Simulation summary

crystal & symmetry & system & method & result \\
\hline
Mn6AlGe & P4/mmm & - & r²SCAN & mean Bader basin volume (Mn) 13.0 Å³; mean Bader basin volume (Al) 10.1 Å³; mean Bader basin volume (Ge) 16.6 Å³ \\
C$_{16}$H$_{13}$AuCl$_{4}$N$_{2}$ & No. 7 & - & r²SCAN+rVV10 & field gradient Vzz (Au) -1.20 ×10²¹ V/m²; field gradient's asymmetry (Au) 0.52; quadrupole coupling size (Au) 15.9 MHz; highest NQR line (Au) 8.31 MHz \\
Pn-3m SiC2N4(111) on Fm-3m Mg2Sn(111) & - & - & r²SCAN+rVV10 & work of separation 0.61 J/m² \\
La$_{2}$YScO$_{6}$ & No. 14 & electrons in the conduction band & r²SCAN + spin-orbit coupling & highest power factor over relaxation time (900 K) 17 ×10¹⁰ W/(m K² s) \\
K$_{3}$Hg$_{2}$SbO$_{6}$ & No. 12 & - & r²SCAN & field gradient Vzz (Hg) -52.7 ×10²¹ V/m²; field gradient's asymmetry (Hg) 0.19; quadrupole coupling size (Hg) 493 MHz; highest NQR line (Hg) 248 MHz \\
CaPtTeO6 & P312 & - & r²SCAN & electron polaron mass 6.0 m_e; hole polaron mass 6.9 m_e \\
IrCuAu & No. 129 & - & r²SCAN & field gradient Vzz (Au) 8.23 ×10²¹ V/m²; field gradient's asymmetry (Au) 0.00; quadrupole coupling size (Au) 109 MHz; highest NQR line (Au) 54.4 MHz \\
K$_{4}$AuBr$_{2}$Cl & No. 10 & - & r²SCAN+rVV10 & field gradient Vzz (Au) 1.61 ×10²¹ V/m²; field gradient's asymmetry (Au) 0.25; quadrupole coupling size (Au) 21.3 MHz; highest NQR line (Au) 10.7 MHz \\
Ti$_{4}$Nb$_{2}$In & No. 12 & - & r²SCAN + spin-orbit coupling & orbital moments (spins along [0.02 0 1], Nb) -0.010 μB; orbital moments (spins along [0.02 0 1], In) -0.003 μB \\
Nb2CoPt9 & P4/mmm & - & r²SCAN & quadrupole coupling size (Co) 46.3 MHz; highest NQR line (Co) 9.91 MHz \\
Al$_{2}$CS & No. 122 & - & r²SCAN & hole polaron mass 1.1 m_e \\
BiSbTe$_{3}$ & No. 10 & hole transport & HSE06 + spin-orbit coupling & highest power factor over relaxation time (900 K) 54 ×10¹⁰ W/(m K² s) \\
MnAl$_{2}$Se$_{3}$S & No. 1 & - & r²SCAN & rms displacement at 298 K (Se, a) 0.105 Å; rms displacement at 298 K (Se, b) 0.107 Å; rms displacement at 298 K (Se, c) 0.109 Å; rms displacement at 298 K (S, a) 0.109 Å; rms displacement at 298 K (S, b) 0.105 Å; rms displacement at 298 K (S, c) 0.100 Å \\
BaIn$_{4}$ & No. 2 & - & r²SCAN & elastic constant (C46) -0.4 GPa; elastic constant (C56) -2.6 GPa \\
TaVPt$_{6}$ & No. 123 & - & r²SCAN + spin-orbit coupling & orbital moments (spins along c, Ta) -0.045 μB; orbital moments (spins along a, Ta) -0.031 μB \\
SrPt2In3 & Cmcm & - & r²SCAN & field gradient Vzz (Pt) -8.43 ×10²¹ V/m²; field gradient's asymmetry (Pt) 0.05 \\